DFT results

* iPrOH adsorbed on fluorinated rutile SnO2(110), with 4.7 terminal F and 4.7 bridging F per nm², coverage 0.78 per nm², intact: RPBE-D3//r2SCAN+rVV10 (remark: not checked against measurements; depends on the slab's thickness) binding energy to the surface (negative if bound) -0.54 eV
* bare (111) surface of cubic bixbyite In2O3, surface In atom (bonded to 5 O, and to N of the adsorbate; 1.0 Å below the adsorbate-free surface's top heavy atom; one of 2 alike) beside intact adsorbed Hf(NMe2)4, coverage 0.56 per nm²: HSE06 ΔSCF on r2SCAN+rVV10 geometries (remark: its lab check passed, but had no case like this; its calibration, in a metal, may not carry over) In 3d5/2 core-level binding energy (CLBE, from the surface's pre-adsorption vacuum level, aligned to one measured peak) 449.47 eV
* antipolar Pbca phase of Hf0.5Zr0.5O2 with La and Ta substituted on 6.25% and 6.25% of the cation sites, respectively, clamped to the polar phase's (001) plane at +2% biaxial strain, in its own lowest orientation, one quasi-random Hf14Zr14La2Ta2O64 cell: r2SCAN+rVV10 mean Bader charge on La atoms 2.15 e, mean Bader charge on Hf atoms 2.73 e, mean Bader charge on Zr atoms 2.69 e, mean Bader charge on Ta atoms 3.03 e, mean Bader charge on O atoms -1.35 e
* cubic magnesium oxide [Fm-3m, No. 225], scandium-on-magnesium substitution neighboring hydrogen in an interstitial position (Sc(Mg)–H(i)), charge 0, C3v symmetry, local vibrational mode: the 2nd highest of 2, 2-fold degenerate: DFT-r2SCAN H→D isotope shift of the defect's harmonic vibrational frequency -447.2 cm-1, harmonic isotopic frequency ratio ω_H/ωD (D substituted for the H atom of the defect) 1.387